{"compound": "γ2-Cr₅Al₈", "system": "Mn-on-Cr substitution (Mn_Cr) (next to 3 Al and 9 Cr), 1 out of 10", "method": "HLE17", "remark": "doubtful", "electronic density of states near the Fermi level (within about 0.4 eV) [states/eV per atom]": 0.539, "spin polarization near E_F [%]": -7.58, "M_tot per cell [μB]": 24.93, "largest atomic spin magnetic moment [μB]": 3.283}
{"compound": "hexagonal W₂Mo₅C₇", "space_group": "P6̄m2, hexagonal", "system": "Si-on-C substitution (Si_C) (site 2 of 4), dopant: Si, 14.3%", "method": "r2SCAN+SOC", "electronic density of states near the Fermi level (within about 0.4 eV) [states/eV per atom]": 0.308}
{"compound": "orthorhombic Nb₄Mn₃Fe", "space_group": "Pmmm, orthorhombic", "system": "neutral H interstitial (Hᵢ), calculated in a cell of 32 atoms", "method": "PBEsol", "electronic density of states near the Fermi level (within about 0.4 eV) [states/eV per atom]": 0.705, "spin polarization near E_F [%]": 18.87, "M_tot per cell [μB]": 3.389, "largest atomic spin magnetic moment [μB]": 0.961}
{"compound": "tetragonal MoCu₅", "space_group": "P4/mmm, tetragonal", "system": "Pd-on-Cu substitution (Pd_Cu) (site 2 of 3), 1 out of 45", "method": "SG4", "remark": "doubtful", "electronic density of states near the Fermi level (within about 0.4 eV) [states/eV per atom]": 0.487}